Crystal  Symmetry  System  Method  Remark  E_vac − E_F [eV]
SrNiSi2  -  (11-20)-oriented slab, slab thickness of about 10 Å, surface indexed in the ordered cell  HSE06 hybrid DFT  -  3.44
orthorhombic Y3Cu2 (110) surface  Cmmm, orthorhombic  slab thickness = 12.7 Å  mBEEF  -  3.21
tetragonal Hf3Pd5 (110) surface  P4/mmm, tetragonal  slab thickness = 9.6 Å  WC  -  4.00
W3Te4  -  (10-11) film, about 14 Å thick  DFT-LDA  -  4.99
rhombohedral BaPdZnAl (11-20) surface  R3m, rhombohedral  slab thickness = 4.4 Å  HSE06 hybrid DFT  -  3.04
hexagonal LaZnSi (11-20) surface  P-6m2, hexagonal  slab thickness = 23.0 Å  GAM  -  3.24
orthorhombic V2Rh3 (010) surface  Immm, orthorhombic  slab thickness = 3.6 Å  r2SCAN meta-GGA  -  4.36
tetragonal MoPtNi2 (100) surface  I4/mmm, tetragonal  slab thickness = 9.3 Å  HSE06 hybrid DFT  -  4.85
monoclinic Hf2NiSi2 (010) surface  C2/m, monoclinic  slab thickness = 3.8 Å  r2SCAN+rVV10  -  4.40
ZrIn3  -  (100)-oriented slab, approximately 11 Å thick  HSE06 hybrid DFT  -  4.22
TaNbWMo  F-43m  (110) surface, 4.5 Å film  rMS-RPBEl  -  4.40
YRh2B2C  I4/mmm  (100) surface, 5.6 Å film  DFT (PBEsol)  -  4.34
tetragonal Nb6WRh (100) surface  I4/mmm, tetragonal  slab thickness = 11.4 Å  DFT (PBEsol)  -  4.45
orthorhombic YNiGe2 (100) surface  Cmcm, orthorhombic  slab thickness = 10.1 Å  DFT (PBEsol)  -  4.13
CoPtSe4  -  freestanding sheet  DFT-LDA  doubtful  5.59
TaPd2  Immm  (010) surface, 7.7 Å film  HISS  -  4.45
Zn2WMoN4  P-6m2  (11-20) surface, 4.3 Å film  r2SCAN+SOC  -  4.14
hexagonal Zr2In (11-20) surface  P63/mmc, hexagonal  slab thickness = 10.0 Å  DFT (PBEsol)  -  4.19
hexagonal IrB (11-20) surface  P-6m2, hexagonal  slab thickness = 13.6 Å  SOGGA  -  5.37
tetragonal KRh2P2 (101) surface  I4/mmm, tetragonal  slab thickness = 11.1 Å  r2SCAN+SOC  -  4.41
HfPt2  I4/mmm  (100) surface, 8.6 Å film  HSE06 hybrid DFT  -  4.07
tetragonal MgSc4Al5 (101) surface  P4/mmm, tetragonal  slab thickness = 6.2 Å  DFT-LDA  -  3.88
tetragonal TiW2CrN2 (110) surface  P4mm, tetragonal  slab thickness = 8.4 Å  r2SCAN+rVV10  -  4.00
orthorhombic LaCo2Ga5 (010) surface  Immm, orthorhombic  slab thickness = 17.1 Å  BEEF-vdW  -  4.20